- amorphous InGaZnO4 generated with a cooling rate of 270 K/ps, Zn atom (bonded to 4 O; 3.42 Å from the defect) at interstitial H (charge -1; as a hydroxyl; nearest metals Ga at 2.5 Å, Ga at 2.6 Å, Zn at 2.6 Å, Ga at 2.8 Å and Zn at 2.9 Å): r2SCAN (remark: not checked against measurements; a learned potential made the glass; it may ionize in a larger cell; metals trap two of the electrons, and in HSE06 such forms are almost never as stable as charge +1; without the cell's charged background, about 0.2 eV higher per unit of positive charge; with the core hole its sign may differ) ΔEB(Zn 1s, initial state) with respect to the pristine-film Zn average -0.25 eV, initial-state chemical shift of the Zn 1s XPS binding energy from the same atom's defect-free value -0.12 eV